According to rev-vdW-DF2, Ge3Si in R-3m (+3% biaxial strain in the (0001) plane, other dimensions held) has a calculated band gap of 0.00 eV.